| Formula | Case | Method | Remark | Result |
|---|---|---|---|---|
| elementary step CO* -> C* + O* on the Rh(100) surface | - | harmonic transition-state theory on r2SCAN+rVV10//rev-vdW-DF2 | the same calculation in rev-vdW-DF2 missed its lab check on barriers | log10 kf(200 °C) in s⁻¹ -8.7; log10 kf(300 °C) in s⁻¹ -5.1; log10 kf(400 °C) in s⁻¹ -2.5; log10 of the reverse reaction rate per site in s⁻¹ at unit coverages and 300 °C -4.5; log10 of the reactive sticking probability at 300 °C -0.9 |
| the reaction BHOC(CH3)(CHC(CH3)(O))* → acac* + BH* on Ir(100) | acac: acetylacetonate | harmonic transition-state theory on RPBE//rev-vdW-DF2 | - | log10 kf(200 °C) in s⁻¹ 6.4; log10 kf(300 °C) in s⁻¹ 7.5; log10 kf(400 °C) in s⁻¹ 8.3; log10 of the reverse reaction rate per site in s⁻¹ at unit coverages and 300 °C 2.2 |